Simulation summary

| Compound | Space group | Case | Functional | Remark | Result |
|---|---|---|---|---|---|
| diamond cubic silicon | - | Cᵢ-Sn_Si, charge -1, spin 1/2, about Cs symmetry, nucleus: Si with 1 C at 1.79 Å and 3 Si at 2.32 to 2.41 Å, 3.1 Å from the atom with the most spin | DFT-HSE06 | probably depends on the cell's size | Voronoi spin population of the atom 0.011 electrons; l = 0 projected spin population in the atom's PAW sphere 0.006 electrons; l = 1 component of the spin population in the atom's PAW sphere 0.002 electrons |
| β-gallium oxide | C2/m | Te_O, O site with Ga coordination number 3 and average bond distance 1.91 Å, supercell moment 1 μB for charge +1, 0 μB for charge 0 | DFT-r2SCAN | one charge is never the lowest (negative U); such values missed their lab check | luminescence band width at 0 K for capture of an electron by the defect with charge +1 0.45 eV |
| the aqueous equilibrium [TaO(OH)3(H2O)2] + C5H2F6O2 ⇌ [Ta(C5HF6O2)(OH)4] + 2 H2O | - | ligand, in any protonation state: hexafluoroacetylacetonate | r2SCAN-D4/SMD//B3LYP-D4 with 12 explicit outer waters | not checked against measurements, and ωB97M-V/SMD's mean absolute error on binding constants is 1.8 log units | common logarithm of the reaction equilibrium constant at 25 °C 9.0 |
| clean TiN(100) | - | MoO2Cl2 adsorbed on a full inhibitor layer of acetylacetone (enol) (bound by Hacac → C5H7O2* + ½ H2; 3.4 per nm²), less one molecule per cell,, simulation cell cross-section 1.78 nm² | transition-state theory on optB88-vdW//r2SCAN+rVV10 | not checked against measurements; it binds more strongly between the inhibitors; the adsorbed precursor is ionized, so this holds only at about one per cell; with estimated vibrations | Arrhenius Ea for molecular desorption at 400 °C 0.92 eV; log10 of the rate constant for non-dissociative desorption in s⁻¹ at 250 °C 7.5; log10 of the rate constant for non-dissociative desorption in s⁻¹ at 400 °C 9.5; log10 of the rate constant for non-dissociative desorption in s⁻¹ at 550 °C 10.7 |
| hafnium oxide | Pca2₁ | N_O, at the 4a Wyckoff position with 3 Hf + 1 O neighbours, average distance 2.21 Å | DFT-HSE06 | a charge may not be stable; the host's gap may be too narrow; not checked against measurements | transition level ε(+3/+2) measured from the VBM 1.58 eV; transition level ε(+3/+2) measured down from the CBM 4.49 eV; transition level ε(+2/+1) measured from the VBM 1.68 eV; transition level ε(+2/+1) measured down from the CBM 4.39 eV; transition level ε(+1/0) measured from the VBM 1.79 eV; transition level ε(+1/0) measured down from the CBM 4.28 eV |
| clean CoSi₂(111) with the surface stacking sequence Si/Co/Si | - | N atom (in C2H8NSi; bonded to 2 C and Si, and to Si of the surface) of reacted SiH3(NMe2) (split into C2H8NSi (on Co and Si) and H (on Co and Si)), surface coverage 0.91 nm⁻² | PBEsol ΔSCF on r2SCAN+rVV10 geometries | its lab check passed, but had no case like this; other products may be lower | binding energy of the N 1s photoemission line (zero at the Fermi level, calibrated using one measured line) 399.48 eV |
| AlH(iPr-amd) adsorbed on Cu(111) | - | iPr-amd: N,N'-diisopropylacetamidinate | rev-vdW-DF2 | - | d(Al–H) in the adsorbate 1.77 Å |
| gas-phase dissociative ionization e⁻ + GaMe2F → GaMe2⁺ + F + 2 e⁻ | - | - | ωB97M-V//ωB97X-D3(BJ) | not checked against measurements | thermochemical reaction threshold ΔE(0 K) 11.70 eV |
| In-Ga-Zn oxide (amorphous, 1:2:1 metal atomic ratio) | - | Ga atom (neighbours O at 1.81, 1.85, 1.90 and 1.92 Å; nearest metal Ga at 2.73 Å; 4.51 Å from the defect) at an O vacancy (charge +1; the missing O was bonded to 1 In and 2 Ga; nearest metals In at 1.7 Å, Ga at 2.0 Å, Ga at 2.0 Å, Ga at 3.6 Å and Ga at 3.8 Å) | LAK on r2SCAN geometries | a learned potential made the glass; this form is never the stable one in HSE06 | site-projected s spin magnetisation (PAW sphere) 0.002 electrons; p contribution to the atom's net spin in its projector augmented-wave (PAW) sphere 0.002 electrons; nd↑ − nd↓ in the atom's PAW sphere 0.001 electrons |
| MoF6 adsorbed on Mo(110) precovered with 10.7 Si per nm² | - | 1.12 nm² cell | optB88-vdW//rev-vdW-DF2 | the same calculation in rev-vdW-DF2 missed its lab check on clean surfaces; the surface itself rearranges | adsorption energy E_ads (negative = bound) -2.09 eV; E_ads − E_ads(clean surface), positive if weaker 0.72 eV |
| α-quartz SiO2 | P3221 | interstitial Si, net spin 0 μB at charge +2 and 1 μB at charge +1, in a metastable form at charge +2 | HISS | this method missed its lab check | transition level ε(+2/+1) measured from the VBM 4.43 eV; transition level ε(+2/+1) measured down from the CBM 4.54 eV |
| gaseous Mg(SH)2⁻ | - | doublet, anion of: bis(sulfanyl)magnesium | ωB97X-D3(BJ) | - | zero-point energy correction 0.472 eV; smallest harmonic wavenumber 94 cm-1; highest harmonic vibrational frequency 2747 cm-1 |